DFT results

Q: What does r2SCAN ΔSCF on r2SCAN+rVV10 geometries give for a Ga atom (bonded to 3 C, and to O of the surface) of intact adsorbed GaMe3 on HfO2 (amorphous, 6.7 surface OH per nm²) (at a coverage of 0.84/nm²) (remark: not checked against measurements; one small patch, and a learned potential made the glass)?
A: The ΔBE(Ga 2p3/2) relative to Ga bonded to 3 C in GaMe3(g) is -2.69 eV, the initial-state part of the Ga 2p3/2 shift (relative to Ga bonded to 3 C in gaseous GaMe3) is -1.56 eV and the final-state (screening) part of the Ga 2p3/2 shift (relative to Ga bonded to 3 C in gaseous GaMe3) is -1.13 eV.

Task: estimate the PBEsol ΔSCF on r2SCAN+rVV10 geometries result for an O atom (bonded to Ru, and to In of the surface) of intact adsorbed RuO4 on clean a-InGaZnO4 slab (at a coverage of 0.86/nm²) (remark: its lab check passed, but had no case like this; one small patch, and a learned potential made the glass; less sure, as electrons probably drifted into a level that the hole pulls down).
Answer: O 1s core-level binding energy (CLBE, from the surface's pre-adsorption vacuum level, aligned to one measured peak) 536.39 eV and ΔBE(O 1s) vs. the substrate peak 0.30 eV

Task: estimate the LAK on r2SCAN geometries result for a Zn atom (bonded to 5 O; to 6 O without the defect; 2.67 Å from the defect) at interstitial H (charge -1; as a hydroxyl; nearest metals Zn at 2.3 Å, Zn at 2.4 Å, Ga at 2.7 Å, Zn at 2.7 Å and Ga at 2.7 Å) in amorphous In-Ga-Zn-O (In:Ga:Zn = 2:2:1) (remark: such values missed their lab check; a learned potential made the glass; the structure isn't a minimum in HSE06; metals trap two of the electrons, and in HSE06 such forms are almost never as stable as charge +1).
Answer: ⁶⁷Zn NQCC (C_Q) -28.6 MHz

Q: What does r2SCAN + Boltzmann transport with a constant mean free path give for LuPtSi [Pnma] (r2SCAN-relaxed structure, b < a < c) (remark: this method missed its lab check; so anisotropic that a polycrystal's value can lie far from the mean)?
A: The 295 K ordinary Hall coeff. (low field, B along a, − for electrons, + for holes) is 4.33 ×10⁻¹⁰ m³/C, the ordinary Hall coefficient for B ∥ b and ωcτ ≪ 1 at 295 K (RH < 0 for electrons) is 0.236 ×10⁻¹⁰ m³/C, the low-field ordinary Hall coeff. (295 K, B ∥ c, n-type negative) is 3.13 ×10⁻¹⁰ m³/C and the directionally averaged low-field Hall coefficient R0 at T = 295 K is 2.57 ×10⁻¹⁰ m³/C.

Task: estimate the ωB97X-D3(BJ) result for the gas-phase TaBr5 + Zn(C2H5)2 ligand-exchange product complex before dissociation into Ta(C2H5)Br4 and Zn(C2H5)Br (S = 0).
Answer: tantalum–bromine distance for the bond that the reaction cleaves 2.64 angstrom, Mayer bond order for the tantalum–bromine bond that undergoes cleavage in the reaction 0.72, zinc–carbon distance for the bond that the reaction cleaves 4.50 angstrom, Mayer bond order for the zinc–carbon bond that undergoes cleavage in the reaction 0.00, Ta–C distance (bond formed in the reaction) 2.13 angstrom and Mayer bond index of the Ta-C bond that the reaction creates 1.13

Q: What does r2SCAN+rVV10 give for the band of the antisymmetric deformation of CH3 bonded to Si (2 modes per cell) at the reacting site after the step O-H* + SiMe2(NMe2)2 → O-SiMe(NMe2)2* + CH4 on a-SiO2 terminated by OH at an areal density of 4.1 nm⁻² (1.5 nm² per periodic cell) (remark: such values missed their lab check in r2SCAN+rVV10; one small patch, and a learned potential made the glass; the product may have lower forms)?
A: The ω_harm (intensity-weighted mean) is 1442 cm-1 and the harmonic frequency with H replaced by D is 1040 cm-1.

Task: estimate the LDA on r2SCAN+rVV10 geometries result for a short-circuited NbN(111)/Hf0.5Zr0.5O2(001)/NbN(111) capacitor with a polar Pca2_1 film and Nb-terminated electrodes (abrupt monodomain MFM stack, ordered alloy of 8 cation layers, rs-NbN strained to the ferroelectric's lattice, P with respect to cubic fluorite) (remark: not checked against measurements; an electrode reconstructed; a band edge may be pinned at the Fermi level).
Answer: out-of-plane internal field E_int in the film (positive if parallel to the polarization) -2.7 MV/cm

Task: estimate the ωB97M-V//ωB97X-D3(BJ) result for gaseous SiH2(StBu) (name: (tert-butanethiolato)dihydridosilicon) (remark: not checked against measurements).
Answer: adiabatic ionization energy 6.58 eV

Q: What does dielectric-dependent range-separated hybrid r2SCAN give for substitutional Ni on the Mo site in freestanding 2H-MoSe2 monolayer?
A: The preferred charge state when the Fermi level lies at the middle of the band gap is 0.00 e, the upper limit of the stable charge-state range is 1 e and the lower limit of the stable charge-state range is -2 e.

Task: estimate the ωB97M-V//r2SCAN+rVV10 result for the reaction O-H* + AlMe2(OiPr) → O-AlMe2* + iPrOH (AlMe2(OiPr) = isopropoxodimethylaluminium) at a full inhibitor layer of aniline (bound by aniline + OH* → C6H6N* + H2O; 4.5 per nm²), less one molecule per cell, on amorphous Al2O3 with 7.2 OH per nm² (1.11 nm² cell) (remark: not checked against measurements; an unconfirmed saddle; one patch of a glass that a learned potential made; the slab has a lower form).
Answer: apparent activation energy relative to the separated reactants -0.36 eV, energy barrier with respect to the adsorbed state 0.83 eV and transition-state destabilization by the inhibitor (positive if raised), inhibited minus uninhibited surface at their respective best sites 1.97 eV

Task: estimate the ωB97X-D3(BJ) result for gaseous SnMe3Br⁻ (doublet, anion of: bromotrimethyltin).
Answer: highest Hirshfeld spin density on any one methyl ligand 0.18 and Hirshfeld spin population ρ_spin(Br) 0.19

Q: What does HSE06 on r2SCAN geometries give for an O atom (bonded to 2 In and 2 Zn at 1.97 to 2.16 Å) in indium zinc oxide (amorphous, 1 In per 1 Zn) (undefected host, quenched structure no. 3) (remark: such values missed their lab check; a learned potential made the glass)?
A: The ¹⁷O quadrupolar coupling constant C_Q is -3.40 MHz.